DFT-r2SCAN run on Ti2ZnAl3 (space group P6_3/mmc), neutral zinc-on-titanium antisite, 36-atom host supercell, chemical potentials taken from the elemental phases finished: formation energy = 1.74 eV
DFT-r2SCAN run on AuAgF6 (space group P312), neutral F vacancy, 24-atom cell finished: net spin moment of the cell = 1 μB, largest spin moment on one atom = 0.474 μB